Calculated properties

K2MgGeSe4 (I-42m), (100) slab, 11.9 Å thick by r²SCAN → surface energy 0.3 J/m²
Hg3ZnS4 (Cm), (010) slab, 6.1 Å thick by HISS+SOC (remark: doubtful: it includes the strain energy of another functional's geometry) → surface energy 0.3 J/m²
RhCo2 (P4/nmm), (100) slab, 10.3 Å thick by r²SCAN (remark: doubtful: it includes the strain energy of another functional's geometry) → surface energy 2.4 J/m²
LuNi (Pnma), (010) surface, 6.0 Å film by SOGGA (remark: doubtful: it includes the strain energy of another functional's geometry) → surface energy 1.7 J/m²
GaAl4As2Sb3 (I-4m2), (100) slab, 4.2 Å thick by HSE → surface energy 0.5 J/m²
Mg4RhNi (P4/mmm), (110) slab, 6.6 Å thick by GGA-PBEsol → surface energy 1.3 J/m²
SrZnBiH (P3m1), (11-20) surface, 6.7 Å film by r2SCAN+D4 → surface energy 0.6 J/m²
brookite TiO2, (010) slab, 13.8 Å thick by Buckingham (force field) → surface energy 2.2 J/m² [measured: TiO2 (brookite, Pbca): mean surface energy = 1 J/m² (calorimetry)]
Al2GaPAs2 (Imm2), (010) slab, 17.8 Å thick by LDA (remark: doubtful: it includes the strain energy of another functional's geometry) → surface energy 0.9 J/m²
MgBe2Te3 (Cc), (010) surface, 12.6 Å film by mBEEF (remark: doubtful: it includes the strain energy of another functional's geometry) → surface energy 0.4 J/m²
Rb4HfTe4 (I-42m), (110) surface, 20.9 Å film by N12 (remark: doubtful: it includes the strain energy of another functional's geometry) → surface energy 0.1 J/m²
CrCoP (Pnma), (001) slab, 6.6 Å thick by PET-OMat-S (machine-learned potential) → surface energy 2.3 J/m²